Calculated properties

Formula & Symmetry & Theory & Real part of the dielectric constant at a wavelength of 633 nm & Imaginary relative permittivity (2nk) at 633 nm \\
\hline
In2Pd6Te & P-62m & r²SCAN & -9.2 & 23 \\
NiMnSc & Imma & r²SCAN & -4.8 & 20 \\
Zn2IrBaGe & P4/mmm & r²SCAN & 8.0 & 10 \\
Tl2AgBa3 & Cmmm & r²SCAN & -7.2 & 12 \\
ordered SrIr2Sn1.5Ge0.5 & P-4m2 & r²SCAN & -4.8 & 15 \\
InTi4Hf & Cmmm & r²SCAN & -0.46 & 27 \\
AlW & P4/nmm & r²SCAN & 15 & 12 \\
In4Au4Ba3 & Immm & r²SCAN & -0.98 & 16 \\